DFT results

We ran a learned potential, Reuss's bound at 300 K, on a structure that the potential relaxed and DFT didn't on Al6Ga6La4Pd (Im-3m) and found that its MLIP-predicted bulk modulus (Reuss average) at room temperature is 75.0 GPa.

When Sc2CoCu (Fm-3m) is calculated with a learned potential, Reuss's bound at 300 K, on a structure that the potential relaxed and DFT didn't, the MLIP-predicted bulk modulus (Reuss average) at room temperature is 100.4 GPa.

When CuInMn2Te4 (I-42m) is calculated with a learned potential, Reuss's bound at 300 K, on a structure that the potential relaxed and DFT didn't, the MLIP-predicted bulk modulus (Reuss average) at room temperature is 45.4 GPa.

We ran a learned potential, Reuss's bound at 300 K, on a structure that the potential relaxed and DFT didn't on C8F18Li18Mn4Ni3O24Zn (P-1) and found that its MLIP-predicted bulk modulus (Reuss average) at room temperature is 86.9 GPa.

When O6PtSbY (P312) is calculated with a learned potential, Reuss's bound at 300 K, on a structure that the potential relaxed and DFT didn't, the MLIP-predicted bulk modulus (Reuss average) at room temperature is 160.4 GPa.

We ran a learned potential, Reuss's bound at 300 K, on a structure that the potential relaxed and DFT didn't on Cr3Tc2C4 (R3m) and found that its MLIP-predicted bulk modulus (Reuss average) at room temperature is 318.8 GPa.

When LuBO3 (lutetium borate) (C2/c) is calculated with a learned potential, Reuss's bound at 300 K, on a structure that the potential relaxed and DFT didn't, the MLIP-predicted bulk modulus (Reuss average) at room temperature is 181.4 GPa.

When Ca9I8O16Si4Sn3 (P1) is calculated with a learned potential, Reuss's bound at 300 K, on a structure that the potential relaxed and DFT didn't, the MLIP-predicted bulk modulus (Reuss average) at room temperature is 30.7 GPa.

When LaBO3 (lanthanum borate) (P21/m) is calculated with a learned potential, Reuss's bound at 300 K, on a structure that the potential relaxed and DFT didn't, the MLIP-predicted bulk modulus (Reuss average) at room temperature is 100.5 GPa.

We ran a learned potential, Reuss's bound at 300 K, on a structure that the potential relaxed and DFT didn't on Ag9C3Ti4 (R-3m) and found that its MLIP-predicted bulk modulus (Reuss average) at room temperature is 117.5 GPa.

We ran a learned potential, Reuss's bound at 300 K, on a structure that the potential relaxed and DFT didn't on CP6Y8 (Fm-3m) and found that its MLIP-predicted bulk modulus (Reuss average) at room temperature is 87.8 GPa.

We ran a learned potential, Reuss's bound at 300 K, on a structure that the potential relaxed and DFT didn't on Hf4Al3 (P6/mmm) and found that its MLIP-predicted bulk modulus (Reuss average) at room temperature is 119.4 GPa.

We ran a learned potential, Reuss's bound at 300 K, on a structure that the potential relaxed and DFT didn't on La4Mo6O19 (I23) and found that its MLIP-predicted bulk modulus (Reuss average) at room temperature is 123.5 GPa.

We ran a learned potential, Reuss's bound at 300 K, on a structure that the potential relaxed and DFT didn't on IrReSi4 (Cmce) and found that its MLIP-predicted bulk modulus (Reuss average) at room temperature is 186.1 GPa.

When Ba4O19Os6 (I23) is calculated with a learned potential, Reuss's bound at 300 K, on a structure that the potential relaxed and DFT didn't, the MLIP-predicted bulk modulus (Reuss average) at room temperature is 123.8 GPa.

We ran a learned potential, Reuss's bound at 300 K, on a structure that the potential relaxed and DFT didn't on LaCo13 (Fm-3c) and found that its MLIP-predicted bulk modulus (Reuss average) at room temperature is 150.4 GPa.